First-principles data

a bilayer of MoSiGeN4 (N-Ge-N-Mo-N-Si-N from the bottom) on WSi2N4 in AbBcBbA CaAbAaC stacking, sites lettered from the bottom, anions in capitals, strained to a common lattice | optB86b-vdW (remark: not checked against measurements) | relative energy with respect to AbBcBbA BcCaCcB stacking: 4.88 meV per unit cell | perpendicular distance between facing atomic planes of neighbouring layers: 2.948 angstrom | electrostatic potential step Δφ across the slab (vacuum above minus below): 470.0 mV | interlayer shear phonon frequency with the layers treated as rigid: 14.9 cm⁻¹ | interlayer breathing mode frequency in the rigid-layer approximation: 28.6 cm⁻¹
amorphous indium gallium zinc oxide with an atomic ratio of In:Ga:Zn = 3:2:1, Zn atom (neighbours O at 1.92, 1.92, 2.03 and 2.23 Å; nearest metal In at 3.08 Å; 2.61 Å from the defect) at an O vacancy (charge +2; the missing O was bonded to 1 In, 1 Ga and 2 Zn; nearest metals In at 2.2 Å, Zn at 2.3 Å, Ga at 2.5 Å, Zn at 2.6 Å and In at 3.6 Å) | HSE06 on r²SCAN geometries (remark: such values missed their lab check; a learned potential made the glass; includes a lasting rearrangement of the glass) | QCC C_Q for Zn-67: 43.3 MHz | quadrupolar asymmetry: 0.77
polar orthorhombic HfO₂ in Pca2₁, substitutional Mg impurity at the Hf site next to a substitutional La impurity at the Hf site, charge 0, spin 1/2, about C1 symmetry, nucleus: Mg with 7 O at 2.00 to 2.46 Å, part of the defect, 2.46 Å from the atom with the most spin | hybrid DFT (HSE06) (remark: the electron may be partly the host's own; the isotropic part lacks core polarization) | ²⁵Mg A-tensor eigenvalue closest to zero: 0.27 MHz | ²⁵Mg HFC principal component A_ii (middle in magnitude): 0.97 MHz | ²⁵Mg principal hyperfine coupling constant of largest magnitude: 0.99 MHz
amorphous In-Ga-Zn oxide (In:Ga:Zn = 1:1:2), Zn atom (with a share of the trapped electrons; neighbours O at 1.98, 2.00 and 2.22 Å; nearest metal In at 2.67 Å; 1.42 Å from the defect) at an O vacancy with one H 3.7 Å away (charge -1; as H on metal; the missing O was bonded to 2 Ga and 1 Zn; the metals nearest to the vacant site are Zn at 1.4 Å, In at 1.9 Å, Zn at 2.3 Å, Ga at 3.0 Å and Zn at 3.3 Å) | HSE06 ΔSCF on r²SCAN geometries (remark: not checked against measurements; a learned potential made the glass; metals trap two of the electrons, and in HSE06 such forms are almost never as stable as charge +1; without the cell's charged background, about 0.2 eV higher per unit of positive charge) | Zn 2p binding energy relative to the average for zinc in the defect-free film: 0.16 eV
gas-phase protonolysis of CpTa(CO)4 by HBr, giving TaBr(CO)₄ and CpH | ωB97M-V//ωB97X-D3(BJ) (remark: this method missed its lab check on transition metals' reaction enthalpies) | enthalpy of reaction at 298 K: 90.4 kJ mol⁻¹ | reaction Gibbs free energy (T = 100 °C, p = 1 bar): 81.6 kJ mol⁻¹ | reaction Gibbs free energy (T = 200 °C, p = 1 bar): 79.2 kJ mol⁻¹ | reaction Gibbs free energy (T = 300 °C, p = 1 bar): 76.9 kJ mol⁻¹ | reaction Gibbs free energy (T = 400 °C, p = 1 bar): 74.7 kJ mol⁻¹
SiO₂ α-quartz (0001) with 9.7 geminal Si–OH per nm², following replacement of 6.3 OH per nm² with Cl, one impact of a neutral 50 eV Ar atom, perpendicular impact on a slab at 0 K, lateral offsets of 1.52 Å from Cl lying 0.7 Å above the uppermost host atom and 1.33 Å from O lying 2.2 Å below it, depth positive below that atom | r²SCAN molecular dynamics (remark: one trajectory, not a mean) | distance from the projectile to the nearest atom at 0.8 fs: 3.68 angstrom | distance from the projectile to the nearest atom at 5 fs: 3.10 angstrom | distance from the projectile to the nearest atom at 9.2 fs: 2.56 angstrom | distance from the projectile to the nearest atom at 13.4 fs: 2.10 angstrom | distance from the projectile to the nearest atom at 17.7 fs: 1.83 angstrom | distance from the projectile to the nearest atom at 22.2 fs: 1.90 angstrom
non-crystalline Ga-Zn oxide of metal composition Ga:Zn = 2:1, Ga atom (bonded to 4 O; 3.29 Å from the defect) at an O vacancy with one H 2.6 Å away (charge -1; as H on metal; the missing O was bonded to 3 Ga; the metals nearest to the vacant site are Ga at 1.4 Å, Ga at 1.6 Å, Ga at 2.2 Å, Ga at 3.4 Å and Zn at 3.4 Å) | LAK on r²SCAN geometries (remark: such values missed their lab check; a learned potential made the glass; metals trap two of the electrons) | ⁷¹Ga NMR quadrupolar coupling parameter C_Q: -12.4 MHz
interstitial H near the interface of Al2O3 on cation-terminated In0.5Ga0.5As(001), 0.1 Å into the amorphous Al2O3 from interface 1, the upper cation-terminated (001) face of In0.5Ga0.5As against Al2O3, bonded to 1 O at charge +1, bonded to 1 O at charge -1 | DFT (r2SCAN) (remark: one site in one model; the H stays a proton, with its electrons on the stack's own atoms; its depth differs with its charge; the same calculation in HSE06 missed its lab check) | effective correlation energy U (negative for negative-U behavior), charge state 0: -0.33 eV